NaOH [I41md] by r²SCAN -> magnetization M 0.00 μB/atom
monoclinic Ag₃Al₃Mg₈S₁₄ [P2₁, no. 4] by HSEsol -> magnetization M 0.00 μB/atom
rhombohedral As₅Fe₁₂ [R32, no. 155] by PBE -> magnetization M 1.37 μB/atom
Sr3MoO6 [P21/c] by r²SCAN -> magnetization M 0.00 μB/atom
hexagonal AuMn₂ [P6₂22, no. 180] by r²SCAN -> magnetization M 0.00 μB/atom
tetragonal N₄Na₂WZr [I4̄, no. 82] by r²SCAN -> magnetization M 0.00 μB/atom
orthorhombic AlB₂FeMn [Cmcm, no. 63] by r²SCAN -> magnetization M 0.00 μB/atom
Rb2BiCl4 [I4/mcm] by r²SCAN -> magnetization M 0.00 μB/atom
ScWB4 [Immm] by PBE -> magnetization M 0.00 μB/atom
triclinic K₃NiO₄ [P1̄, no. 2] by r2SCAN+U -> magnetization M 0.12 μB/atom
monoclinic F₅Li₂Pd [Cc, no. 9] by r²SCAN -> magnetization M 0.00 μB/atom
orthorhombic PtSiY [Imm2, no. 44] by r²SCAN -> magnetization M 0.00 μB/atom
trigonal Cr₂NaO₃ [P3̄m1, no. 164] by r²SCAN -> magnetization M 0.00 μB/atom
trigonal O₁₅Sr₅Ta₄ [P3̄c1, no. 165] by HSE06 -> magnetization M 0.00 μB/atom
triclinic Se₃SiTi [P1̄, no. 2] by r2SCAN+rVV10 -> magnetization M 0.00 μB/atom
hexagonal Al₃FeNi₂Y₃ [P6̄2m, no. 189] by r²SCAN -> magnetization M 0.00 μB/atom
orthorhombic Cu₂I₃Tl [Cmcm, no. 63] by r2SCAN+rVV10 -> magnetization M 0.00 μB/atom
orthorhombic AlBa₂ScSe₃Te₂ [Cmc2₁, no. 36] by r2SCAN+rVV10 -> magnetization M 0.00 μB/atom
orthorhombic F₂OSr₂ [Pnma, no. 62] by r2SCAN+rVV10 -> magnetization M 0.00 μB/atom
LuNiGe2 [Immm] by r²SCAN -> magnetization M 0.00 μB/atom
monoclinic CuHO₅STl [P2₁/m, no. 11] by r2SCAN+rVV10 -> magnetization M 0.00 μB/atom
rhombohedral AsFeMn₂O₆ [R3, no. 146] by PBE0 -> magnetization M 0.50 μB/atom
Cs2RhCl6 [I4/mmm] by r2SCAN+rVV10 -> magnetization M 0.11 μB/atom
L10 IrV by PBE -> magnetization M 0.00 μB/atom
orthorhombic B₄Co₃FeSc [Pmn2₁, no. 31] by PBE -> magnetization M 0.00 μB/atom
LiPd2 [Fd-3m] by PBEsol -> magnetization M 0.00 μB/atom
GdBiBr6 [R3] by r2SCAN+rVV10 (remark: the magnetic order is undecided) -> magnetization M 0.88 μB/atom
monoclinic Cl₆InLi₃ [C2, no. 5] by r²SCAN -> magnetization M 0.00 μB/atom
triclinic ordered Na₀.₇₅Li₁.₂₅FeO₃ [P1, no. 1] by r2SCAN+U (remark: the magnetic order is undecided) -> magnetization M 0.00 μB/atom
monoclinic MnO₆V₂ by r²SCAN (remark: the magnetic order is undecided) -> magnetization M 0.00 μB/atom
CuPt-ordered InSb₀.₅As₀.₅ [R3m, no. 160] by r2SCAN+rVV10 -> magnetization M 0.00 μB/atom
cubic Cl₆LiTl₂Y [Fm3̄m, no. 225] by r2SCAN+rVV10 -> magnetization M 0.00 μB/atom